compound  system  theory  remark  result
bare Ru(0001)  reaction Hf(NEtMe)4 → C12H31HfN4* + H* (by C-H scission; Hf(NEtMe)4 = tetrakis(ethylmethylamido)hafnium) at a full inhibitor layer of butylphosphonic acid (bound by BuPO3H2 → PC4H10O3* + ½ H2; 5.7 per nm²), less one molecule per cell,, 1.57 nm² cell  rev-vdW-DF2//r²SCAN+rVV10  not checked against measurements; from a constrained structure, not a true saddle; the reference layer relaxed to a lower form  transition-state energy (relative to the separated reactants) 3.32 eV; activation barrier (from the adsorbed state) 3.93 eV; shift of the transition-state energy by the inhibitor (inhibited less uninhibited surface, each at its best site) 6.03 eV
amorphous H12Si108 (a-Si:H, 10 at.% H)  reaction Si-Si + H2 → Si-H + H-Si of one molecule with one Si-Si bond, minimum encountered when sampling such bonds  r²SCAN on r²SCAN+rVV10 geometries  barely checked against measurements; a learned potential made the glass; some cells of the glass have a lower form; probably about 0.2 eV too low, to judge by coupled cluster on molecules  transition-state energy (relative to the free gas and the empty glass) 0.94 eV
amorphous HfO2 with 6.7×10¹⁴ OH/cm²  reaction O-[C3H9Si]* + Ru(EtCp)2 → O-Ru(EtCp)* + [C3H9Si]EtCp (Ru(EtCp)2 = bis(ethylcyclopentadienyl)ruthenium) at a full inhibitor layer of (dimethylamino)trimethylsilane (bound by SiMe3(NMe2) + H* → SiC3H9* + C2H7N; 2.5 per nm²), A = 1.19 nm² per cell  ωB97M-V//r²SCAN+rVV10  not checked against measurements; from a constrained structure, not a true saddle; one patch of a glass that a learned potential made  transition-state energy (relative to the separated reactants) 4.19 eV; activation barrier (from the adsorbed state) 5.24 eV
amorphous SiO2 with 4.1×10¹⁴ OH/cm²  reaction O-[C4H12NSi]* + Zr(NMe2)4 → O-Zr(NMe2)3* + [C4H12NSi]NMe2 (Zr(NMe2)4 = tetrakis(dimethylamido)zirconium) at a full inhibitor layer of bis(dimethylamino)dimethylsilane (bound by SiMe2(NMe2)2 + H* → SiC4H12N* + C2H7N; 2.1 per nm²), A = 1.45 nm² per cell  optB88-vdW//r²SCAN+rVV10  not checked against measurements; an unconfirmed saddle; one patch of a glass that a learned potential made; the slab has a lower form  transition-state energy (relative to the separated reactants) 0.91 eV; activation barrier (from the adsorbed state) 1.91 eV
amorphous Al2O3 with 7.2×10¹⁴ OH/cm²  reaction O-H* + MoOCl4 → O-MoOCl3* + HCl at a full inhibitor layer of acetylacetone (enol) (bound by Hacac + OH* → C5H7O2* + H2O; 3.6 per nm²), A = 1.11 nm² per cell  HSE06-D3(BJ)//r²SCAN+rVV10  not checked against measurements; from a constrained structure, not a true saddle; one patch of a glass that a learned potential made; the slab has a lower form  transition-state energy (relative to the separated reactants) 1.13 eV; shift of the transition-state energy by the inhibitor (inhibited less uninhibited surface, each at its best site) 2.51 eV
bare Mo(110)  reaction MoOCl4 → MoOCl3* + Cl* at a full inhibitor layer of trimethoxy(propyl)silane (bound by Si(nPr)(OMe)3 → SiC5H13O2* + CH2O* + ½ H2; 2.0 per nm²), 1.54 nm² cell  optB88-vdW//r²SCAN+rVV10  not checked against measurements; an unconfirmed saddle; the inhibitors move aside, over an unknown barrier  transition-state energy (relative to the separated reactants) -3.26 eV; activation barrier (from the adsorbed state) 0.12 eV
amorphous MoO3, OH coverage 4.1 nm⁻² (native MoOx model)  reaction O-H* + Ru(tmm)(CO)3 → O-Ru(CO)3(tmm·H)* (Ru(tmm)(CO)3 = tricarbonyl(trimethylenemethane)ruthenium) at a full inhibitor layer of 3-hexyne (bound by hexyne + H* → C6H11*; 2.7 per nm²), less one molecule per cell,, A = 1.46 nm² per cell  r²SCAN+rVV10  not checked against measurements; a surface atom is drawn up, over an unknown barrier; an unconfirmed saddle; one patch of a glass that a learned potential made  transition-state energy (relative to the separated reactants) 0.95 eV; activation barrier (from the adsorbed state) 1.74 eV; shift of the transition-state energy by the inhibitor (inhibited less uninhibited surface, each at its best site) 0.90 eV
bare (0001) face of cobalt  reaction [C5H7O2]* + MoCl5 → Cl* + [C5H7O2]MoCl4* at a full inhibitor layer of acetylacetone (enol) (bound by Hacac → C5H7O2* + ½ H2; 2.7 per nm²), A = 1.47 nm² per cell  r²SCAN+rVV10  not checked against measurements; from a constrained structure, not a true saddle; the top may be a constrained point on the way into the layer  transition-state energy (relative to the separated reactants) -0.45 eV